{"compound": "ordered W0.5Mo0.5S2", "space_group": "P-6m2", "method": "r2SCAN+rVV10", "crystallographic density Dx [g/cm^3]": 6.24, "E_hull (compound itself excluded from the hull) [meV/atom]": 0, "E_coh [eV per atom]": 5.40}